PBEsol gives a (11-20) slab of PdCo in P-6m2 (9.3 Å slab) a magnetic moment of 1.09 μB per atom.
r²SCAN gives a (001) slab of chromium monoboride (CrB) in Cmcm (11.6 Å slab) a magnetic moment of 0.23 μB per atom.
PBEsol gives the (10-10) surface of hcp Ni in P63/mmc (4.2 Å film) a magnetic moment of 0.66 μB per atom.
r2SCANh predicts that 4H-barium manganite (remark: not the ground state) has a magnetic moment of 0.60 μB per atom.
vdW-DF-cx gives bunsenite (nickel(II) oxide) (remark: not the ground state) a magnetic moment of 0.73 μB per atom.
HSE06 predicts that a 2D sheet of GeCr2SiSe6 has a magnetic moment of 0.60 μB per atom.
PBEsol predicts that a (110) slab of Heusler GaMnCo2 (6.0 Å slab) has a magnetic moment of 1.14 μB per atom.
r²SCAN predicts that Mn2PAsS6 in Cm has a magnetic moment of 0.80 μB per atom.
In experiments on MnB (Pnma), the saturation moment per atom is 0.96 μB. revPBE predicts that FeB-type manganese monoboride has a magnetic moment of 0.92 μB per atom.
Measurements on Fe0.5Ni0.5 (alloy, Fm-3m) find a saturation moment per atom of 1.56 μB (single crystal, 300 K, disordered, volume magnetization). WC predicts that L10 FeNi has a magnetic moment of 1.58 μB per atom.
In the lab, CoFe (ordered CsCl type, Pm-3m) shows a saturation moment per atom of 2.5 μB (298 K, atomically ordered, approximate value). LDA gives CoFe in Cmmm a magnetic moment of 2.06 μB per atom.
r²SCAN predicts that Cr2FeCoO6 in R3 has a magnetic moment of 1.10 μB per atom.
PBE predicts that a (111)-oriented slab of nickel disilicide (NiSi2) (thickness of about 12 Å, with substitution of the outermost Si by V) has a magnetic moment of 0.25 μB per atom.
PBEsol predicts that a (010) slab of MnW in Cmm2 (4.2 Å slab) has a magnetic moment of 0.78 μB per atom.
PBEsol gives Ga3Co2Ir in P4/mmm a magnetic moment of 0.10 μB per atom.
PBE gives the (100) surface of NiPt in C2/m (4.4 Å film) a magnetic moment of 0.59 μB per atom.